Computed values

| formula | functional | remark | result |
|---|---|---|---|
| NCH<sub>2</sub>CH<sub>2</sub>N* → NCH<sub>2</sub>CHN* + H* on Al/Ni-terminated NiAl(110) | harmonic transition-state theory on rev-vdW-DF2 | this method missed its lab check on barriers | log10 of the forward rate constant in s⁻¹ at 200 °C 4.9; log10 of the forward rate constant in s⁻¹ at 300 °C 6.3; log10 of the forward rate constant in s⁻¹ at 400 °C 7.3; log10 k<sub>b</sub> (s⁻¹ per site, unit coverages) at 300 °C 7.9 |
| CCHCHCCHCO* fragmentation step giving CHCCHCHC* + CO* on an Rh(211) slab | harmonic transition-state theory on rev-vdW-DF2 | this method missed its lab check on barriers | log10 of the forward rate constant in s⁻¹ at 200 °C 7.8; log10 of the forward rate constant in s⁻¹ at 300 °C 8.9; log10 of the forward rate constant in s⁻¹ at 400 °C 9.6; log10 k<sub>b</sub> (s⁻¹ per site, unit coverages) at 300 °C 0.5 |
| reaction Ni(CH2CHCH2)(Cp)* → Ni(Cp)* + CH2CHCH2* on Ni-terminated δ-Ni2Si(100) (axes b < a < c) | harmonic transition-state theory on optB88-vdW//rev-vdW-DF2 | the same calculation in rev-vdW-DF2 missed its lab check on barriers; the saddle is mainly another motion than the bond's breaking | log10 of the forward rate constant in s⁻¹ at 200 °C 11.4; log10 of the forward rate constant in s⁻¹ at 300 °C 11.7; log10 of the forward rate constant in s⁻¹ at 400 °C 11.9; log10 k<sub>b</sub> (s⁻¹ per site, unit coverages) at 300 °C 6.6; log10 of the reactive uptake coefficient per gas-surface collision at T = 300 °C 0.0 |
| the reaction C2H6* → C2H5* + H* on Si-terminated IrSi(011) (axes b < a < c) | harmonic transition-state theory on r2SCAN+rVV10//rev-vdW-DF2 | the same calculation in rev-vdW-DF2 missed its lab check on barriers | log10 of the forward rate constant in s⁻¹ at 200 °C 3.4; log10 of the forward rate constant in s⁻¹ at 300 °C 4.8; log10 of the forward rate constant in s⁻¹ at 400 °C 5.7; log10 k<sub>b</sub> (s⁻¹ per site, unit coverages) at 300 °C -0.4; log10 of the reactive uptake coefficient per gas-surface collision at T = 300 °C -6.7 |